First-principles data

Formula	Symmetry	Case	Theory	Remark	Result
rubidium sodium manganese fluoride (Rb₂NaMnF₆)	I4/mmm, No. 139	(100) facet, t_film = 11.7 Å	LDA+U	doubtful: it includes the strain energy of another functional's geometry	surface energy 0.53 J/m2
CsAgS3	C2/c	-	MACE-MPA-0 (machine-learned potential)	without LO-TO splitting	highest zone-center phonon frequency 422 cm-1
Pt-Pd compound Pt₇Pd₂	P3̄1m, No. 162	(0001) facet, t_film = 20.3 Å	MS-PBEl	-	density of states within about 0.2 eV of the Fermi level 1.924 states/eV per atom
Ti-Al compound Ti₃Al	Pm3̄n, No. 223	Cd substitutional on Al (Cd_Al), 1 in every 8 substituted	PBEsol	-	density of states within about 0.4 eV of the Fermi level 1.374 states/eV per atom
MgYbGa4	P-6m2	Sr substituting for Yb, 1 in 6	HSE06	doubtful	density of states within about 0.4 eV of the Fermi level 0.166 states/eV per atom
PdAl5	I4/mcm	Sn substituting for Al (9-fold site), 1 in 40	BEEF-vdW	-	density of states within about 0.4 eV of the Fermi level 0.278 states/eV per atom
Ga₄AlAsSb₄	R3m, No. 160	-	r2SCAN	-	density of states within about 0.4 eV of the Fermi level 0.041 states/eV per atom
SrMg11Pt	C2/m	Ba substituting for Sr, 1 in 4	r2SCAN	-	substitution energy 0.08 eV